Computed values

## non-crystalline InGaZnO4, Ga atom (bonded to 4 O; 2.21 Å from the defect) at an O vacancy holding one H (charge -1; as H on metal; the missing O was bonded to 3 In and 1 Ga; nearest metals Ga at 1.5 Å, Zn at 1.9 Å, Ga at 2.2 Å, Zn at 3.2 Å and Ga at 3.3 Å)
r2SCAN results
remark: such values missed their lab check; a learned potential made the glass; metals trap two of the electrons, and in HSE06 such forms are almost never as stable as charge +1
NQCC C_Q for Ga-71: 24.4 MHz
EFG asymmetry parameter η: 0.64